- fluorine at the Σ9 (114)[11̄0] symmetric tilt grain boundary in fcc copper, Γ = 1/1.08 atoms/nm²: GGA-PBEsol (remark: the same calculation in r2SCAN missed its lab check) solute binding energy at the most stable site relative to a substitutional site in bulk Cu, negative if bound -0.46 eV
- reaction [Ce(C₂O₄)₂(H₂O)₄]⁻(aq) ⇌ [Ce(C₂O₄)₂(OH)(H₂O)₂]²⁻(aq) + H₂O + H⁺(aq), ligand, in any protonation state: oxalate: r2SCAN-D4/SMD//B3LYP-D4 with no outer waters and a literature proton hydration energy (remark: the same calculation in ωB97M-V/SMD missed its lab check; the method's mean absolute error on like measurements is 4.0 log units; Ce's f orbital was held fixed, which can move it by several kJ/mol) pK_a at 25 °C 13.5
- Ta(110) clean surface, reaction NMe2* + H* → HNMe2 (ligand's removal by adsorbed hydrogen; following HNMe2 → NMe2* + H*), periodic surface cell, 1.23 nm²: rev-vdW-DF2//r2SCAN+rVV10 (remark: not checked against measurements) forward reaction barrier, Ea,fwd 1.76 eV, Eb,rev referenced to the adsorbed products 0.69 eV, overall activation energy, largest rise from any state to a later one, with desorption included 2.30 eV
- H diffusion along the (21-31) twin boundary in hcp Ru: r²SCAN (remark: this method missed its lab check) energy of substitutional H relative to the lowest-energy H configuration there 1.31 eV, interstitial H energy relative to the most stable H site there 0.00 eV
- hafnium zirconate (Pc), complex of a La-for-Hf substitution and a Ta-for-Hf substitution, polar orthorhombic phase, Hf and Zr in alternate (001) planes, charge +1, spin 1/2, about C1 symmetry, nucleus: Hf with 7 O at 2.03 to 2.26 Å, 2.1 Å from the atom with the most spin: PBEsol on HSE06 geometries (remark: a lower, rearranged state exists) spin-up minus spin-down electron count in the atom's Voronoi cell -0.008 electrons
- the aqueous cleavage of the Si-O bond of Si(OH)F2-OSiH3 (a cluster model of SiO2) by H3PO4 with H3O⁺, 3 further explicit waters, etchant at 1 mol/L, its parts already together, associative path: r2SCAN-D4/SMD//B3LYP-D4 (remark: this method missed its lab check) relative free energy of the product complex (PC) at 25 °C, with the sum of the isolated reactants set to zero 42.3 kJ mol⁻¹
- gas-phase oxidative addition TaHCp2 + HF → TaH2Cp2F: PBE0-D3(BJ)//ωB97X-D3(BJ) (remark: the same calculation in ωB97M-V missed its lab check on transition metals' reaction enthalpies; strong spin-orbit coupling is left out) reaction enthalpy ΔHr (298 K) -170.5 kJ mol⁻¹
- beta-gallium sesquioxide, complex of a Ca-for-Ga substitution and an In-for-Ga substitution, charge 0, spin 1/2, on the Ga site with 6 O at a mean 2.00 Å and the Ga site with 6 O at a mean 2.00 Å, about C1 symmetry, nucleus: Ga with 6 O at 1.94 to 2.08 Å, 4.39 Å from the atom with the most spin: r2SCAN on HSE06 geometries (remark: the isotropic part lacks core polarization; in a test radical the isotropic part was over 25% off the all-electron value) ⁶⁹Ga isotropic hyperfine coupling -14.1 MHz, Ga-69 dipolar hyperfine constant A_dip (A∥ = A_iso + 2A_dip) 0.83 MHz
- non-crystalline Ga-Zn oxide of metal composition Ga:Zn = 1:2, Zn atom (bonded to 4 O at 1.90 to 2.00 Å), quenched, defect-free, sample ID 3: LAK on r2SCAN geometries (remark: such values missed their lab check; a learned potential made the glass) ⁶⁷Zn NQCC (C_Q) 18.7 MHz
- bare Ir(111) surface, ordered monolayer of the phosphonic acid C6H7O3P (R-PO(OH)2 → RPO3H* + ½ H2, R = phenyl), 4.49 molecules per square nanometre, with 2 in the computational cell: optB88-vdW on rev-vdW-DF2 geometries (remark: not checked against measurements; noisy by about 0.05 eV) WF of the uncoated surface 5.77 eV
- amorphous indium gallium zinc oxide with an atomic ratio of In:Ga:Zn = 3:2:1, O atom (neighbours Ga at 1.85 Å (which has 4 O), Ga at 2.00 Å (4 O), In at 2.21 Å (6 O), In at 2.32 Å (5 O); 3.21 Å from the defect) at interstitial H (charge -1; as H on metal; nearest metals In at 1.8 Å, In at 1.9 Å, Ga at 2.9 Å, Ga at 3.0 Å and Ga at 3.1 Å): HSE06 ΔSCF on r2SCAN geometries (remark: not checked against measurements; a learned potential made the glass; usually not the lowest form at this charge; includes a lasting rearrangement of the glass; without the cell's charged background, about 0.2 eV higher per unit of positive charge) ΔEB(O 1s) with respect to the pristine-film O average 0.43 eV
- amorphous indium gallium zinc oxide with an atomic ratio of In:Ga:Zn = 1:1:4, O atom (neighbours Ga at 1.86 Å (which has 4 O), Zn at 1.93 Å (4 O), In at 2.13 Å (3 O); 2.64 Å from the defect) at an O vacancy (charge 0; the missing O was bonded to 1 In and 2 Zn; nearest metals Zn at 1.6 Å, Zn at 1.7 Å, In at 1.8 Å, Zn at 2.8 Å and In at 3.0 Å), 1 eV broadening, energies calibrated against the measured ZnO peak: r2SCAN with a full core hole (remark: such values missed their lab check; a learned potential made the glass) onset energy of the oxygen K-edge NEXAFS spectrum at the 0.25 Mb level 531.79 eV, centre of gravity of the oxygen K-edge X-ray absorption spectrum over 528–548 eV 538.35 eV, E_peak (O K-edge XAS, peak 1 of 2) 535.4 eV, O K-edge XAS peak position (peak 2 of 2) 543.2 eV
- alpha-cristobalite SiO₂ (101) surface carrying 4.9 × 10¹⁴ single silanols/cm², band of the Si-O stretch of OH bonded to Si (mixed with the bend of OH bonded to Si; the lower in wavenumber of 2 such; one mode per cell) at the reacting site after the step O-HfCl2(OH)* + H2O → O-HfCl(OH)2* + HCl (earlier: HfCl4 binds at O-H and loses Cl as HCl, then H2O replaces the grafted group's Cl with OH, releasing HCl), supercell cross-section 1.6 nm²: rev-vdW-DF2 (remark: such values missed their lab check in r2SCAN+rVV10; the product may have lower forms) harmonic frequency ω 912 1/cm
- non-crystalline Ga-Zn oxide of metal composition Ga:Zn = 2:1, Ga atom (bonded to 5 O; to 4 O without the defect; 2.34 Å from the defect) at an O vacancy (charge +2; the missing O was bonded to 2 Ga and 1 Zn; nearest metals Ga at 2.3 Å, Ga at 2.5 Å, Ga at 2.6 Å, Zn at 3.1 Å and Ga at 3.4 Å): LAK on r2SCAN geometries (remark: such values missed their lab check; a learned potential made the glass) ⁷¹Ga quadrupolar coupling constant C_Q -24.4 MHz
- Zn_Hf point defect close to the interface of amorphous HfO₂ on amorphous InGa₃Zn₂O₈, at a depth of 0.1 Å in amorphous InGa₃Zn₂O₈ from interface 1, 6-fold coordinated by O: HSE (remark: one site in one model; includes a wider rearrangement of the stack; involves a charge at which the stack's own anions bond to each other; not converged with the cell's size; its depth differs with its charge; this method missed its lab check; includes rebonding) mass-weighted structural difference between the equilibrium geometries in charge states +1 and -2 22.6 amu^½ Å
- HfSi(210) surface reaction SiHBr₂* → SiHBr* + Br* (Si-terminated slab, cell edges b < c < a): rev-vdW-DF2 (remark: this method missed its lab check) energy barrier for the surface reaction from the adsorbed initial state 0.07 eV
- tetragonal strontium titanium trioxide, Os-for-Ti substitution, charge +1, spin 3/2, about C1 symmetry, nucleus: Ti with 6 O at 1.87 to 2.04 Å, 3.93 Å from the atom with the most spin, mean of 3 alike: HSE (remark: hardly checked against measurements for such a metal; some of the distortion may be the host's own) principal titanium-47 hyperfine parameter closest to zero 0.57 MHz, principal value of A(⁴⁷Ti) with the second-largest magnitude 0.68 MHz, ⁴⁷Ti principal hyperfine coupling constant (largest in magnitude) 0.70 MHz, a_iso^core(⁴⁷Ti) 0.15 MHz
- rock salt GaN with Be on 12.5% of the cation sites and Ge on 12.5% of the cation sites, stress-free, one quasi-random Ga36Be6Ge6N48 cell: LDA (remark: the same calculation in HSE06 missed its lab check) theoretical bandgap (counting any defect levels) 0.97 eV
- non-crystalline In-Zn oxide of metal composition In:Zn = 1:3, In atom (bonded to 5 O; 2.87 Å from the defect) at interstitial H (charge -1; as a hydroxyl; nearest metals Zn at 2.5 Å, Zn at 2.6 Å, Zn at 2.7 Å, Zn at 2.7 Å and In at 2.9 Å): HSE06 on r2SCAN geometries (remark: such values missed their lab check, which had only other elements; a learned potential made the glass; it may ionize in a larger cell; metals trap two of the electrons, and in HSE06 such forms are almost never as stable as charge +1; includes a lasting rearrangement of the glass) nuclear quadrupole interaction constant C_Q(¹¹⁵In) -163 MHz
- the gas-phase ligand exchange HfH3I + BH3 → HfH4 + BH2I: r2SCAN-D4//ωB97X-D3(BJ) (remark: not checked against measurements) reaction enthalpy ΔHr (298 K) 128.9 kJ mol⁻¹
- polar o-ZrO₂ with 3.12% of the cations replaced by Be and 1.56% of the O sites left vacant as compensation, in-plane cell vectors of the polar phase's (001) plane scaled by -2% biaxial strain, own orientation of lowest energy, one special quasi-random Zr₃₁BeO₆₃ cell: HSE06 on r2SCAN+rVV10 geometries (remark: not checked against measurements) theoretical bandgap (counting any defect levels) 5.04 eV
- indium gallium zinc oxide (P2/m), complex of a N-for-O substitution and an In vacancy defect, Ga and Zn ordered in rows, charge +1, spin 1/2, on the In site with 6 O at a mean 2.19 Å and the O site with 1 Ga and 3 In at a mean 2.15 Å, about C1 symmetry, nucleus: N with 2 O at 1.37 to 1.38 Å, part of the defect and with the most spin: HSE ¹⁴N isotropic hyperfine coupling constant 44.8 MHz, ¹⁴N anisotropic hyperfine constant b (A∥ = a + 2b) 43.4 MHz, ¹⁴N quadrupole coupling constant e²qQ/h 5.12 MHz, η_EFG 0.43, spin-up minus spin-down electron count in the atom's Voronoi cell 0.711 electrons, s-orbital spin population in the atom's PAW sphere 0.024 electrons
- 2H-WSe2 (P63/mmc) with Re on 2% of the W sites (3.2×10²⁰ cm⁻³), bulk layered crystal, periodic array of neutral dopants, at the undoped r2SCAN+rVV10 lattice, site symmetry mm2, no spin-orbit coupling: TASK on r2SCAN+rVV10 geometries (remark: not checked against measurements; another form is close in energy, and other methods may prefer it) theoretical band centre of the majority-spin Re d impurity band in the band gap above the VBM 0.91 eV, theoretical lower edge of the majority-spin in-gap Re d band relative to the VBM 0.88 eV, theoretical E_top of the majority-spin Re d gap level − E_VBM 0.93 eV, occupancy of the majority-spin in-gap Re d level 100 %, percentage of the majority-spin Re d level in the gap residing on Re 33 %
- substrate-free Hf₀.₅Zr₀.₅O₂ film 6 cation layers thick, cut parallel to the (101) plane of the tetragonal P42/nmc crystal, 3.6 × 3.6 × 5.2 Å indexing cell, Hf and Zr planes alternating, bare, 1 Hf replaced by Ca with 1 O vacancy per 45 Å², dopants in the central layers: r2SCAN+rVV10 (remark: not checked against measurements; the doped film is only metastable; the k-mesh can miss a band edge) surface ionization potential on the side where the vacuum level lies higher 7.15 eV, surface ionization potential on the side where the vacuum level lies lower 6.81 eV, electron affinity Eea of the termination with the higher vacuum energy 2.86 eV, electron affinity of the surface with the lower vacuum level 2.52 eV, theoretical bandgap (counting any surface states) 4.29 eV